r²SCAN ΔSCF on r²SCAN+rVV10 geometries run on F-terminated Si(100)-(2×1) (one F per dimer atom), F atom (bonded to Si of the surface; one of 3 alike) of reacted NF3 (split into N (on Si) and 3 × F (on Si)), θ = 0.85 nm⁻² (remark: other products may be lower) finished: F 1s core ionization energy (relative to the vacuum level of the surface with no adsorbate, calibrated using one experimental peak) = 693.09 eV
r²SCAN ΔSCF on r²SCAN+rVV10 geometries run on AlN(0001), with three F for every four top Al atoms, surface F atom (bonded to Al; 0.1 Å below the adsorbate-free surface's top heavy atom; one of 4 alike) beside intact adsorbed H2S, coverage 1.00 per nm² (remark: its lab check passed, but had no case like this; the slab has an unscreened polarization field; the slab's own field lowers the top's lines by roughly 0.55 eV against the substrate's; a bond of the surface opens) finished: F 1s core ionization energy (relative to the vacuum level of the surface with no adsorbate, calibrated using one experimental peak) = 690.61 eV